Simulation summary

When the aqueous half-reaction [Co(H2O)6]³⁺ + e⁻ ⇌ [Co(H2O)6]²⁺ is calculated with ωB97M-V/C-PCM//B3LYP-D4 with no outer waters and a literature proton hydration energy (remark: the same calculation in ωB97M-V/SMD missed its lab check), the E°_red (vs. SHE) is 3.65 V.
When the gas-phase dissociative ionization e⁻ + tBuNH2 → tBu⁺ + NH2 + 2 e⁻ (parent molecule: tert-butylamine) is calculated with ωB97M-V//ωB97X-D3(BJ), the thermodynamic threshold (T = 0 K) is 10.21 eV.
We ran r2SCAN + Kubo-Greenwood on PBEsol geometries on randomly placed Ti vacancies in TiN (space group Fm-3m) (5.8 per 100 lattice sites, or 12% of the Ti sites, atoms at rest, averaged over directions) (remark: not checked against measurements) and found that its electrical resistivity in the T → 0 limit is 64.4 μΩ·cm and its ρ_res/c (c = defect concentration) is 11 μΩ cm per % of sites.
We ran r2SCAN + one-dimensional multiphonon theory with HSE06 coupling on Sr_Hf in monoclinic hafnia (space group P21/c, monoclinic) (spin magnetic moments of 2 and 1 μB in charge states +2 and +1, respectively, metastable in charge state +1) (remark: one charge would lose its carrier to a band; the host also self-traps holes; from an extrapolated curve; such values missed their lab check badly, and real capture can be far faster) and found that its direct MPE hole capture cross section at 300 K (initial charge +1) is 1e-21 cm².